1. α-cristobalite SiO$_2$(101) surface with 4.9 single silanol groups per nm², C atom (in C7H12HfN; bonded to H, 2 C and Hf; one of 5 alike) of the adsorbed product of the step O-Hf(C5H5)(NMe2)2* + H2 → O-HfH(C5H5)(NMe2)* + HNMe2 (earlier: HfCp(NMe2)3 binds at O-H and loses NMe2 as HNMe2), θ = 0.61 nm⁻²: HSE06 ΔSCF on r²SCAN+rVV10 geometries (remark: its lab check passed, but had no case like this; the product may have lower forms) core-level C 1s binding energy (from the vacuum level of the adsorbate-free surface, calibrated to one measured line) 290.41 eV